Simulation summary

[DFT-PBEsol] ZnCdSe2 in R3m, neutral Zn vacancy, 28-atom cell: mean outward shift of the defect site's first shell of neighbours = -0.082 Å, largest shift of a host atom = 0.271 Å